Simulation summary

Cu3BaCs2F12 (C2/m) was studied in DFT-r2SCAN, where its Cs 5p orbital occupancy per atom equals 6.0, its centroid of the occupied Cs 5p PDOS (E_F = 0) equals -6.21 eV, its Ba 5p orbital occupancy per atom equals 5.9, its centroid of the occupied Ba 5p PDOS (E_F = 0) equals -10.43 eV, its Cu 3d orbital occupancy per atom equals 8.8 and its centroid of the occupied Cu 3d PDOS (E_F = 0) equals -3.79 eV.
Within r2SCAN+rVV10, C17H18O3 (P-1) is found to have a C 2p orbital occupancy per atom of 2.8, a C 2p-band center vs. VBM (occupied states) of -4.61 eV, a H 1s orbital occupancy per atom of 0.7, a H 1s-band center vs. VBM (occupied states) of -5.21 eV, an O 2p orbital occupancy per atom of 4.4 and an O 2p-band center vs. VBM (occupied states) of -3.71 eV.
Within r2SCAN+rVV10, SnCs3Cl6 (P2_1/c) is found to have a Cs 5p orbital occupancy per atom of 6.0, a Cs 5p-band center vs. VBM (occupied states) of -8.25 eV, a Sn 5s orbital occupancy per atom of 1.5, a Sn 5s-band center vs. VBM (occupied states) of -6.13 eV, a Sn 5p orbital occupancy per atom of 1.6 and a Cl 3p orbital occupancy per atom of 5.6.
NiGdGeSi (Cmcm) was studied in DFT-r2SCAN, where its Ge 4s orbital occupancy per atom equals 1.3, its centroid of the occupied Ge 4s PDOS (E_F = 0) equals -9.21 eV, its Ge 4p orbital occupancy per atom equals 2.9, its centroid of the occupied Ge 4p PDOS (E_F = 0) equals -3.37 eV, its Si 3p orbital occupancy per atom equals 2.9 and its centroid of the occupied Si 3p PDOS (E_F = 0) equals -3.95 eV.
Within DFT-r2SCAN, Co3Ta2MgSb3 (Cc) is found to have a Sb 5p orbital occupancy per atom of 3.8 and a Sb 5p-band center vs. VBM (occupied states) of -3.76 eV.
Within DFT-r2SCAN, IrRh2Mn (I4/mmm) is found to have a Mn 3d orbital occupancy per atom of 5.5, a centroid of the occupied Mn 3d PDOS (E_F = 0) of -3.00 eV, a Rh 4d orbital occupancy per atom of 8.3, a centroid of the occupied Rh 4d PDOS (E_F = 0) of -3.04 eV, an Ir 5d orbital occupancy per atom of 7.9 and a centroid of the occupied Ir 5d PDOS (E_F = 0) of -3.43 eV.
Within DFT-r2SCAN, Pt2Mg8Si (Immm) is found to have a Pt 5d orbital occupancy per atom of 9.5, a centroid of the occupied Pt 5d PDOS (E_F = 0) of -3.44 eV, a Si 3p orbital occupancy per atom of 4.3 and a centroid of the occupied Si 3p PDOS (E_F = 0) of -2.83 eV.
Within DFT-r2SCAN, ZnNiMg14 (Amm2) is found to have a Ni 3d orbital occupancy per atom of 9.1, a centroid of the occupied Ni 3d PDOS (E_F = 0) of -1.33 eV, a Zn 3d orbital occupancy per atom of 10 and a centroid of the occupied Zn 3d PDOS (E_F = 0) of -7.50 eV.
FeSi-type AlPd was studied in DFT-r2SCAN, where its Pd 4d orbital occupancy per atom equals 9.3, its centroid of the occupied Pd 4d PDOS (E_F = 0) equals -3.81 eV, its Al 3p orbital occupancy per atom equals 2.1 and its centroid of the occupied Al 3p PDOS (E_F = 0) equals -3.88 eV.
ScPd3Pt (C2/m) was studied in DFT-r2SCAN, where its Sc 3d orbital occupancy per atom equals 1.7, its centroid of the occupied Sc 3d PDOS (E_F = 0) equals -2.80 eV, its Pd 4d orbital occupancy per atom equals 9.3, its centroid of the occupied Pd 4d PDOS (E_F = 0) equals -2.72 eV, its Pt 5d orbital occupancy per atom equals 9.0 and its centroid of the occupied Pt 5d PDOS (E_F = 0) equals -3.16 eV.
VZr6Te2 (P-62m) was studied in DFT-r2SCAN, where its Zr 4d orbital occupancy per atom equals 3.2, its centroid of the occupied Zr 4d PDOS (E_F = 0) equals -1.76 eV, its V 3d orbital occupancy per atom equals 3.9, its centroid of the occupied V 3d PDOS (E_F = 0) equals -1.55 eV, its Te 5s orbital occupancy per atom equals 1.6 and its centroid of the occupied Te 5s PDOS (E_F = 0) equals -13.17 eV.
Within r2SCAN+rVV10, C8H7BrO (Cc) is found to have a Br 4p orbital occupancy per atom of 5.0 and a Br 4p-band center vs. VBM (occupied states) of -1.89 eV.
Within r2SCAN+rVV10, NpAc3Rb3Se8 (R-3m) is found to have a Np 5f orbital occupancy per atom of 3.9, a Np 5f-band center vs. VBM (occupied states) of -0.56 eV, a Se 4p orbital occupancy per atom of 4.7 and a Se 4p-band center vs. VBM (occupied states) of -1.30 eV.
Within DFT-r2SCAN, Ba3Pd4Zn4 (I-43m) is found to have a Ba 5p orbital occupancy per atom of 6.0, a centroid of the occupied Ba 5p PDOS (E_F = 0) of -14.03 eV, a Pd 4d orbital occupancy per atom of 9.6, a centroid of the occupied Pd 4d PDOS (E_F = 0) of -2.87 eV, a Zn 3d orbital occupancy per atom of 10 and a centroid of the occupied Zn 3d PDOS (E_F = 0) of -7.25 eV.
ZnIn2SnSb4 (I-42m) was studied in r2SCAN+rVV10, where its Zn 3d orbital occupancy per atom equals 10, its Zn 3d-band center vs. VBM (occupied states) equals -7.29 eV, its In 5s orbital occupancy per atom equals 1.1, its In 5s-band center vs. VBM (occupied states) equals -6.16 eV, its In 5p orbital occupancy per atom equals 1.9 and its Sn 5s orbital occupancy per atom equals 1.4.
Within DFT-r2SCAN, Ru5Nb2SiB2 (P4/mbm) is found to have a Nb 4d orbital occupancy per atom of 3.9, a centroid of the occupied Nb 4d PDOS (E_F = 0) of -2.94 eV, a Ru 4d orbital occupancy per atom of 7.3, a centroid of the occupied Ru 4d PDOS (E_F = 0) of -3.12 eV, a Si 3p orbital occupancy per atom of 2.7 and a centroid of the occupied Si 3p PDOS (E_F = 0) of -4.40 eV.
Cs3IrBr7 (P4/mbm) was studied in r2SCAN+rVV10, where its Cs 5p orbital occupancy per atom equals 6.0, its Cs 5p-band center vs. VBM (occupied states) equals -6.92 eV, its Ir 5d orbital occupancy per atom equals 7.3, its Ir 5d-band center vs. VBM (occupied states) equals -2.78 eV, its Br 4p orbital occupancy per atom equals 5.5 and its Br 4p-band center vs. VBM (occupied states) equals -1.68 eV.
Within r2SCAN+rVV10, PbCl3F4 (P-1) is found to have a Pb 6s orbital occupancy per atom of 0.9, a centroid of the occupied Pb 6s PDOS (E_F = 0) of -8.86 eV, a Pb 6p orbital occupancy per atom of 0.7, a centroid of the occupied Pb 6p PDOS (E_F = 0) of -5.72 eV, a Cl 3p orbital occupancy per atom of 4.8 and a centroid of the occupied Cl 3p PDOS (E_F = 0) of -2.34 eV.
Pd14CuAs (Amm2) was studied in DFT-r2SCAN, where its Pd 4d orbital occupancy per atom equals 9.3, its centroid of the occupied Pd 4d PDOS (E_F = 0) equals -2.53 eV, its Cu 3d orbital occupancy per atom equals 9.8, its centroid of the occupied Cu 3d PDOS (E_F = 0) equals -2.06 eV, its As 4s orbital occupancy per atom equals 1.6 and its centroid of the occupied As 4s PDOS (E_F = 0) equals -11.81 eV.
Within DFT-r2SCAN, Pd12SrSi6 (R-3m) is found to have a Pd 4d orbital occupancy per atom of 9.3, a centroid of the occupied Pd 4d PDOS (E_F = 0) of -3.83 eV, a Si 3p orbital occupancy per atom of 2.8 and a centroid of the occupied Si 3p PDOS (E_F = 0) of -4.43 eV.
La2AlVO6 (P21/c) was studied in r2SCAN+U, where its V 3d orbital occupancy per atom equals 3.1, its V 3d-band center vs. VBM (occupied states) equals -2.40 eV, its O 2p orbital occupancy per atom equals 4.9 and its O 2p-band center vs. VBM (occupied states) equals -3.99 eV.
CoSmSi3 (I4mm) was studied in DFT-r2SCAN, where its Sm 5d orbital occupancy per atom equals 2.4, its centroid of the occupied Sm 5d PDOS (E_F = 0) equals -3.57 eV, its Co 3d orbital occupancy per atom equals 8.1, its centroid of the occupied Co 3d PDOS (E_F = 0) equals -2.30 eV, its Si 3p orbital occupancy per atom equals 2.7 and its centroid of the occupied Si 3p PDOS (E_F = 0) equals -4.13 eV.
Mo3V13 (Amm2) was studied in DFT-r2SCAN, where its V 3d orbital occupancy per atom equals 4.0, its centroid of the occupied V 3d PDOS (E_F = 0) equals -1.38 eV, its Mo 4d orbital occupancy per atom equals 5.5 and its centroid of the occupied Mo 4d PDOS (E_F = 0) equals -2.28 eV.
NiCu2GeTe4 (I-42m) was studied in r2SCAN+rVV10, where its Ge 4p orbital occupancy per atom equals 2.4, its Te 5s orbital occupancy per atom equals 1.8, its centroid of the occupied Te 5s PDOS (E_F = 0) equals -11.79 eV, its Te 5p orbital occupancy per atom equals 4.4 and its centroid of the occupied Te 5p PDOS (E_F = 0) equals -3.42 eV.
Within DFT-r2SCAN, V2W3Mo2 (C2/m) is found to have a V 3d orbital occupancy per atom of 3.9, a centroid of the occupied V 3d PDOS (E_F = 0) of -1.71 eV, a W 5d orbital occupancy per atom of 4.9, a centroid of the occupied W 5d PDOS (E_F = 0) of -2.68 eV, a Mo 4d orbital occupancy per atom of 5.3 and a centroid of the occupied Mo 4d PDOS (E_F = 0) of -2.72 eV.
Within r2SCAN+rVV10, Sn2Ca2Se5 (Cmc2_1) is found to have a Sn 5s orbital occupancy per atom of 1.6, a Sn 5s-band center vs. VBM (occupied states) of -6.78 eV, a Sn 5p orbital occupancy per atom of 1.9, a Se 4p orbital occupancy per atom of 4.8 and a Se 4p-band center vs. VBM (occupied states) of -2.78 eV.
Np3MnK4Te8 (R-3m) was studied in r2SCAN+rVV10, where its K 3p orbital occupancy per atom equals 6.0, its centroid of the occupied K 3p PDOS (E_F = 0) equals -14.19 eV, its Mn 3d orbital occupancy per atom equals 5.3, its centroid of the occupied Mn 3d PDOS (E_F = 0) equals -3.37 eV, its Np 6d orbital occupancy per atom equals 2.1 and its Np 5f orbital occupancy per atom equals 4.1.
Within r2SCAN+rVV10, C15H16Cl4S2Sn (C2/c) is found to have a S 3p orbital occupancy per atom of 4.0, a Cl 3p orbital occupancy per atom of 5.5 and a Cl 3p-band center vs. VBM (occupied states) of -2.28 eV.
SrAl2Si2 (P-3m1) was studied in DFT-r2SCAN, where its Al 3p orbital occupancy per atom equals 2.0, its centroid of the occupied Al 3p PDOS (E_F = 0) equals -4.38 eV, its Si 3p orbital occupancy per atom equals 3.5 and its centroid of the occupied Si 3p PDOS (E_F = 0) equals -2.61 eV.
Within DFT-r2SCAN, SnInAuS3 (Cmcm) is found to have an Au 5d orbital occupancy per atom of 9.5, an Au 5d-band center vs. VBM (occupied states) of -4.08 eV, an In 5s orbital occupancy per atom of 0.9, an In 5s-band center vs. VBM (occupied states) of -6.76 eV, an In 5p orbital occupancy per atom of 1.6 and a Sn 5s orbital occupancy per atom of 1.8.
Within r2SCAN+rVV10, RbAsSe2 (C2/c) is found to have a Rb 4p orbital occupancy per atom of 6.0, a Rb 4p-band center vs. VBM (occupied states) of -10.50 eV, an As 4s orbital occupancy per atom of 1.8, an As 4s-band center vs. VBM (occupied states) of -10.43 eV, an As 4p orbital occupancy per atom of 2.9 and a Se 4p orbital occupancy per atom of 4.6.
GaPt6Y2B (R-3m) was studied in DFT-r2SCAN, where its Ga 4p orbital occupancy per atom equals 2.4, its centroid of the occupied Ga 4p PDOS (E_F = 0) equals -4.16 eV, its B 2p orbital occupancy per atom equals 2.7 and its centroid of the occupied B 2p PDOS (E_F = 0) equals -5.51 eV.